According to ωB97X-D3(BJ), the transition state of the gas-phase ligand exchange Si(CH3)3(N(CH3)2) + SiCl(CH3)3 → SiCl(CH3)2(N(CH3)2) + Si(CH3)4 (singlet pathway, elementary step 2 of 2) has a Si–C distance (bond broken in the reaction) of 2.38 Å, a Mayer bond order (MBO) of the Si–C bond cleaved during the reaction of 0.43, a Si–Cl distance (bond broken in the reaction) of 3.68 Å, a Mayer bond order (MBO) of the Si–Cl bond cleaved during the reaction of 0.04, a separation of the silicon and chlorine atoms between which the reaction forms a bond of 2.86 Å and a Mayer bond order of the Si–Cl bond formed in the reaction of 0.35. At the B3LYP-D4/C-PCM level, the first transition state in the aqueous cleavage of the Si-C bond of Si(OH)3-CH3 (a cluster model of a low-k organosilicate) by acid hydrolysis with H3O⁺ (2 further explicit waters, etchant at 1 mol/L, dissociative path; at this point: Si-C breaks and H transfer) shows a silicon–carbon separation along the bond to the leaving group of 1.992 Å and an imaginary frequency (absolute value) of 565 1/cm. At the ωB97X-D3(BJ) level, the reactant complex of the gas-phase ligand exchange In(CH3)3 + Si(CH3)3(N(CH3)2) → In(N(CH3)2)(CH3)2 + Si(CH3)4 (multiplicity = 1) shows a separation of the silicon and carbon atoms between which the reaction forms a bond of 3.86 Å and a Mayer bond order of the Si–C bond formed in the reaction of 0.02. At the B3LYP-D4/C-PCM level, the second transition state in the aqueous cleavage of the Si-C bond of Si(CH3)(OH)2-CH3 (a cluster model of a low-k organosilicate) by F⁻ (3 further explicit waters, etchant at 1 mol/L, associative path; at this point: Si-C breaks and H transfer) shows a silicon–carbon separation along the bond to the leaving group of 2.557 Å and an imaginary frequency (absolute value) of 1003 1/cm.